Task: estimate the r²SCAN result for the point defect Na$_{Si}$ in 4H-SiC (4H structure, k site of the Si sublattice, defect charge -3).
Answer: off-center displacement of Na 0.01 angstrom